Computed values

trigonal Ga2Al2Ca [P-3m1, No. 164] / r2SCAN / bulk modulus: 51 GPa
PtCuAl3 [P3m1] / EAM (force field) (remark: doubtful: it relaxed to a cell whose proportions differ from the given one's by over 8%) / bulk modulus: 87 GPa